Computed values

When In3BP4 (Pmm2) is calculated with r²SCAN+D3(BJ), the hole eff. mass (directional harmonic avg.) is 0.175 m_0.

When Cs2SnCl2At2 (I4/mmm) is calculated with PBEsol, the hole eff. mass (directional harmonic avg.) is 0.259 m_0, the Voigt–Reuss–Hill shear modulus is 5.07 GPa, the VRH Young's modulus is 13.66 GPa, the elastic modulus C11 is 37.45 GPa and the elastic modulus C12 is 9.86 GPa.